Computed values

| Formula | Space group | Case | Functional | Result |
|---|---|---|---|---|
| Ge3Si | Pmma, No. 51 | (010) biaxial strain, ε∥ = +3%, ε⊥ = 0 | GFN1-xTB (tight binding) | E(ε) − E(0) 20.03 meV atom⁻¹; direction-averaged in-plane stress σip (positive for tension) 4.039 GPa |
| delafossite AlCuO2 | R-3m, No. 166 | uniaxial strain ∥ [0001]: -1% | DFT (PBEsol) | E(ε) − E(0) 1.749 meV atom⁻¹; σ_uniaxial (tensile > 0) -5.446 GPa |
| Ga2S2Te | I41md, No. 109 | uniaxial strain ∥ [100]: -3% | WC | E(ε) − E(0) 4.070 meV atom⁻¹; σ_uniaxial (tensile > 0) -1.627 GPa |
| HfSe2Te2Zr | Cm, No. 8 | (100)-plane biaxial strain: +1.5% | HSE06+D3(BJ) | E(ε) − E(0) 3.408 meV atom⁻¹; direction-averaged in-plane stress σip (positive for tension) 1.543 GPa |
| Ca2Co3FeP2Si2 | C2, No. 5 | (001)-plane biaxial strain: +1.2% | PET-MAD-S 1.6 (machine-learned potential) | E(ε) − E(0) 3.109 meV atom⁻¹; direction-averaged in-plane stress σip (positive for tension) 2.857 GPa |
| GaInN2 | P3m1, No. 156 | -3% [0001] uniaxial strain, lateral dimensions fixed | DFT (PBEsol) | E(ε) − E(0) 12.64 meV atom⁻¹; σ_uniaxial (tensile > 0) -9.573 GPa |
| Ca2GeSe4Sn | P2/m, No. 10 | (001)-plane biaxial strain: -1.5% | DFT (PBEsol) | E(ε) − E(0) 2.985 meV atom⁻¹; direction-averaged in-plane stress σip (positive for tension) -1.291 GPa |
| theta-Al2O3 | C2/m, No. 12 | uniaxial strain ∥ [010]: -0.5% | DFT (PBEsol) | E(ε) − E(0) 0.254 meV atom⁻¹; σ_uniaxial (tensile > 0) -1.736 GPa |
| Ba3Nb2O9Sr | P-3m1, No. 164 | uniaxial strain ∥ [11-20]: +2% | MACE-MPA-0 (machine-learned potential) | E(ε) − E(0) 2.616 meV atom⁻¹; σ_uniaxial (tensile > 0) 2.531 GPa |
| GaBP2 | P3m1 | +0.8% biaxial strain in the (10-10) plane | r2SCAN meta-GGA | E(ε) − E(0) 1.753 meV atom⁻¹; direction-averaged in-plane stress σip (positive for tension) 2.262 GPa |
| Cs3S2Se2Ta | Fmm2, No. 42 | (001)-plane biaxial strain: +1% | r2SCAN meta-GGA | E(ε) − E(0) 0.877 meV atom⁻¹; direction-averaged in-plane stress σip (positive for tension) 0.349 GPa |
| Ge2PbTe3 | Cm, No. 8 | (001)-plane biaxial strain: +2% | DFT (PBEsol) | E(ε) − E(0) 4.136 meV atom⁻¹; direction-averaged in-plane stress σip (positive for tension) 1.129 GPa |